Compound; Space group; Case; Method; Remark; Result
HfMoN2; P-3m1; (0001) in-plane biaxial strain of +1.5%; DFT-PBE; -; "strain-induced change in total energy 7.262 meV per atom; avg. in-plane stress (+ = tension) 7.227 GPa"
Zn3Ga2O6; R3m; +1.5% shear, axes [11-20] and [1-100]; MACE-MPA-0 (machine-learned potential); -; "strain-induced change in total energy 0.294 meV per atom; shear stress σ_s 0.542 GPa"
InSc2AlN4; P-4m2; +1.5% biaxial strain in the (001) plane; PET-MAD-S 1.6+D3(BJ) (machine-learned potential); -; "strain-induced change in total energy 2.212 meV per atom; avg. in-plane stress (+ = tension) 1.456 GPa"
Ge3Si3N8; Imm2; +3% biaxial strain in the (001) plane; DFT (r2SCAN); -; "strain-induced change in total energy 24.16 meV per atom; avg. in-plane stress (+ = tension) 13.70 GPa"
CuPt-ordered GaP0.5As0.5; -; +3% [0001] uniaxial strain; r2SCAN+D3(BJ); -; "strain-induced change in total energy 9.153 meV per atom; longitudinal stress in uniaxial tension (+) or compression (−) 4.577 GPa"
WSnS4; P-6m2; +1.2% biaxial strain in the (0001) plane; PBE+D3(BJ); -; "strain-induced change in total energy 4.108 meV per atom; avg. in-plane stress (+ = tension) 2.845 GPa"
Ge2COS; Cc; +0.75% biaxial strain in the (001) plane; MACE-MPA-0 (machine-learned potential); -; "strain-induced change in total energy 0.572 meV per atom; avg. in-plane stress (+ = tension) 0.667 GPa"
Mg4ZrTiO8; C2/m; +4.5% [001] uniaxial strain; DFT-PBEsol; -; "strain-induced change in total energy 16.35 meV per atom; longitudinal stress in uniaxial tension (+) or compression (−) 10.30 GPa"
Fe2Si3; P-4c2; uniaxial ε_[100] = +1.5%, ε_⊥ = 0; DFT-PBEsol; doubtful; strain-induced change in total energy 2.362 meV per atom
Sr3Ru2SnO9; Cmmm; (001) in-plane biaxial strain of -0.75%; DFT-PBE; doubtful; strain-induced change in total energy 1.778 meV per atom
ZnHgSeTe; Pmm2; +4.5% biaxial (001) strain at constant perpendicular cell length; DFT-PBE; -; "strain-induced change in total energy 31.14 meV per atom; avg. in-plane stress (+ = tension) 3.399 GPa"
SnHf3O8; P3m1; +1.5% biaxial (0001) strain at constant perpendicular cell length; CHGNet 0.3.0+D3(BJ) (machine-learned potential); -; "strain-induced change in total energy 6.682 meV per atom; avg. in-plane stress (+ = tension) 2.277 GPa"
Ga2AlAs3; Imm2; +1.6% uniaxial strain along [010]; PET-OMat-S (machine-learned potential); -; "strain-induced change in total energy 1.855 meV per atom; longitudinal stress in uniaxial tension (+) or compression (−) 1.560 GPa"
AuIn4; Ccce; (010) in-plane biaxial strain of -1%; vdW-DF2; doubtful; strain-induced change in total energy 0.725 meV per atom
TiNbAlC; P-3m1; uniaxial ε_[1-100] = +2.4%, ε_⊥ = 0; PET-OMat-S (machine-learned potential); -; "strain-induced change in total energy 7.129 meV per atom; longitudinal stress in uniaxial tension (+) or compression (−) 6.460 GPa"
HfTiO4; P21; -2.25% biaxial strain in the (001) plane; PET-OMat-S+D3(BJ) (machine-learned potential); -; "strain-induced change in total energy 14.50 meV per atom; avg. in-plane stress (+ = tension) -9.965 GPa"
LaNi2As2; P4/nmm; -3.6% biaxial strain in the (001) plane; PET-OMat-S (machine-learned potential); -; "strain-induced change in total energy 22.29 meV per atom; avg. in-plane stress (+ = tension) -5.916 GPa"
tetragonal CaTiO3; -; +1.5% [100] uniaxial strain; DFT-PBEsol; -; "strain-induced change in total energy 1.897 meV per atom; longitudinal stress in uniaxial tension (+) or compression (−) 3.659 GPa"
MgZn2O3; Imm2; +1.2% [001] uniaxial strain; SevenNet-0 (machine-learned potential); -; "strain-induced change in total energy 0.306 meV per atom; longitudinal stress in uniaxial tension (+) or compression (−) 0.676 GPa"
2H-ScCuO2; -; (10-10) in-plane biaxial strain of +2.4%; DFT-PBE; -; "strain-induced change in total energy 14.03 meV per atom; avg. in-plane stress (+ = tension) 6.927 GPa"
InGaPAs; Pmm2; (100) in-plane biaxial strain of +1%; DFT (r2SCAN); -; "strain-induced change in total energy 2.052 meV per atom; avg. in-plane stress (+ = tension) 1.470 GPa"
ordered In0.5Ga1.5O3; R3; -0.75% [0001] uniaxial strain; DFT-PBEsol; -; "strain-induced change in total energy 0.488 meV per atom; longitudinal stress in uniaxial tension (+) or compression (−) -1.751 GPa"
CoNiSi4; P4/mmm; (001) in-plane biaxial strain of +2%; GFN1-xTB (tight binding); -; "strain-induced change in total energy 2.953 meV per atom; avg. in-plane stress (+ = tension) 1.583 GPa"
Sc5Al2N7; R-3m; +1.5% biaxial (0001) strain at constant perpendicular cell length; DFT-PBE; -; "strain-induced change in total energy 7.457 meV per atom; avg. in-plane stress (+ = tension) 7.510 GPa"
YScN2; P3m1; (0001) in-plane biaxial strain of +1%; DFT-PBEsol; -; "strain-induced change in total energy 3.245 meV per atom; avg. in-plane stress (+ = tension) 4.082 GPa"
hexagonal-diamond Ge; P63/mmc; -0.75% uniaxial strain along [11-20]; PET-OMAD-S (machine-learned potential); -; "strain-induced change in total energy 0.482 meV per atom; longitudinal stress in uniaxial tension (+) or compression (−) -0.887 GPa"
PbAl2ZrO6; Imm2; (010) in-plane biaxial strain of -4.5%; DFT-PBEsol; -; "strain-induced change in total energy 45.83 meV per atom; avg. in-plane stress (+ = tension) -15.82 GPa"
LaYAl2O6; Imm2; +1.8% shear, axes [001] and [100]; DFT-PBEsol; -; "strain-induced change in total energy 0.988 meV per atom; shear stress σ_s 1.678 GPa"
Cd2AsCl; P3m1; (0001) in-plane biaxial strain of -1%; PET-OMat-S (machine-learned potential); -; "strain-induced change in total energy 1.611 meV per atom; avg. in-plane stress (+ = tension) -0.841 GPa"
LiCd5O3F5; R3m; -1% biaxial strain in the (0001) plane; SevenNet-l3i5+D3(BJ) (machine-learned potential); -; "strain-induced change in total energy 1.014 meV per atom; avg. in-plane stress (+ = tension) -1.064 GPa"
rutile SnO2; P42/mnm; +3% biaxial (001) strain at constant perpendicular cell length; rigid-ion Morse (force field); -; "strain-induced change in total energy 29.97 meV per atom; avg. in-plane stress (+ = tension) 12.36 GPa"
calcite-type AlBO3; -; (0001) in-plane biaxial strain of -1.5%; vdW-DF-C09; -; "strain-induced change in total energy 6.665 meV per atom; avg. in-plane stress (+ = tension) -9.149 GPa"